At the HSE06 level, Ag<sub>2</sub>Sc<sub>3</sub>Mg (P4/mmm, No. 123) shows a near-Fermi-level density of states (DOS, window half-width ≈ 0.2 eV) of 0.591 states/eV per atom, a G<sub>VRH</sub> of 34.59 GPa, a VRH-averaged elastic modulus E of 88.42 GPa, an elastic tensor component C<sub>11</sub> of 104.3 GPa, an elastic tensor component C<sub>12</sub> of 54.38 GPa and an elastic tensor component C<sub>13</sub> of 54.93 GPa. At the r2SCAN level, In<sub>3</sub>MgBa<sub>2</sub> (Cm, No. 8) (ε<sub>biax</sub> = +0.75% in the (001) plane) shows a near-Fermi-level density of states (DOS, window half-width ≈ 0.2 eV) of 0.488 states/eV per atom, an E(ε) − E(0) of 0.845 meV atom⁻¹ and an average in-plane normal stress (+ tensile, − compressive) of 0.516 GPa.